Simulation summary

formula, system, method, remark, energy of the initial state relative to the neutral passivated site alone and an electron at the conduction edge of 4H-SiC [eV], energy of the transition state relative to the neutral passivated site alone and an electron at the conduction edge of 4H-SiC [eV], energy of the final state relative to the neutral passivated site alone and an electron at the conduction edge of 4H-SiC [eV]
C dangling bond (three Si back bonds) near the interface of SiO2 with the polar faces of 4H-SiC, "0.8 Å into the 4H-SiC from interface 2, the C face, (000-1), of 4H-SiC against SiO2, total charge -1, reaction: C-H → bare C + H in a nearby bond", HISS, one path at one site in one model; the bonds that change differ from those named; the same calculation in HSE06 missed its lab check, 0.08, 3.29, 0.77